compound  space group  case  theory  remark  formation energy [eV]
ScGe2SbTe5  P3m1  neutral Ge-on-Te antisite (next to 6 Ge), 36-atom cell, from the pure elements  PBE  doubtful: it includes the strain energy of another functional's geometry  1.6
InScO3  R32, #155  neutral antisite Sc on the In sublattice, vs. pure elements, 40 atoms/cell  PBEsol  -  -5.0
TaNbN  P4/nmm  neutral N interstitial, 24-atom cell, from the pure elements  SevenNet-l3i5 (machine-learned potential)  doubtful: it relaxed to a cell whose proportions differ from the given one's by over 8%  -2.1
lithium scandate (LiScO2)  I41/amd, #141  neutral Sc monovacancy, vs. pure elements, 32 atoms/cell  MACE-MPA-0 (machine-learned potential)  -  12.9
TiNbCo4  F-43m, #216  neutral antisite Nb on the Ti sublattice, vs. pure elements, 24 atoms/cell  PET-OMat-S (machine-learned potential)  -  0.5
ordered In0.5Ga1.5O3  Cm, #8  neutral antisite In on the Ga sublattice (site 2 of 3), vs. pure elements, 30 atoms/cell  LDA  doubtful: it includes the strain energy of another functional's geometry  1.4
Al2CS  R3m, #160  neutral S monovacancy, (0001) biaxial strain ε = -2% (indexed on the ordered crystal's axes), 28 atoms per cell, elemental reference states  PET-OMat-S+D3(BJ) (machine-learned potential)  -  3.5
Al10Sb5PAs4  P1, #1  neutral antisite P on the As sublattice (site 4 of 4), vs. pure elements, 40 atoms/cell  WC  doubtful: it includes the strain energy of another functional's geometry  -0.1
BiSb3S3Te3  -  neutral S monovacancy (next to 2 Bi and 1 Sb) in a sheet, vs. pure elements, 20 atoms/cell  SevenNet-0 (machine-learned potential)  -  1.0
MoVS2Se2  P3m1, #156  neutral Se monovacancy (next to 3 Mo), vs. pure elements, 24 atoms/cell  PBE  doubtful: it includes the strain energy of another functional's geometry  2.2
GaP  R-3m  neutral Ga interstitial, 28-atom cell, Ga-rich  SevenNet-0 (machine-learned potential)  -  1.3
Zn3SSeTe  P3m1, #156  neutral Zn monovacancy (next to 1 S and 3 Te), vs. pure elements, 24 atoms/cell  SevenNet-l3i5 (machine-learned potential)  -  1.7
AlInO3  R32, #155  neutral In monovacancy, vs. pure elements, 40 atoms/cell  revPBE  doubtful: it includes the strain energy of another functional's geometry  6.4
NbW2CN2  P-6m2, #187  neutral N monovacancy, vs. pure elements, 24 atoms/cell  LDA  -  3.9
WMoO6  P4mm  neutral W vacancy, under -1.6% of biaxial strain in the (001) plane, 32-atom cell, from the pure elements  PBEsol  -  18.0
La8Te  P-62m, #189  neutral La monovacancy (13-fold site), tellurium-rich, 27 atoms/cell  PBEsol  -  1.2
LaBC  I4mm  neutral C vacancy, 24-atom cell, from the pure elements  MACE-MPA-0 (machine-learned potential)  -  0.7
ordered ZnS0.5Se0.5  R3m, #160  neutral Zn monovacancy (next to 1 S and 3 Se), vs. pure elements, 28 atoms/cell  LDA  doubtful: it includes the strain energy of another functional's geometry  3.6
CuAuSn  I4/mmm, #139  neutral Au monovacancy, vs. pure elements, 30 atoms/cell  PET-MAD-S 1.6 (machine-learned potential)  -  0.8
TaSn2S5Se  -  neutral Se vacancy in a sheet, 36-atom cell, from the pure elements  r²SCAN  doubtful: it includes the strain energy of another functional's geometry  1.0
In4AlPAs4  Cm, #8  neutral In monovacancy (site 3 of 4), vs. pure elements, 30 atoms/cell  PET-OMat-S+D3(BJ) (machine-learned potential)  -  3.7
CdZnSn2O6  R3, #146  neutral Cd monovacancy, vs. pure elements, 40 atoms/cell  PBEsol  -  5.7
Ga2AlN3  P3m1  neutral Al vacancy (site 1 of 2), 36-atom cell, from the pure elements  r²SCAN  doubtful: it includes the strain energy of another functional's geometry  9.0
YCI  C2/m, #12  neutral Y monovacancy, vs. pure elements, 24 atoms/cell  optB88-vdW  doubtful: it includes the strain energy of another functional's geometry  4.1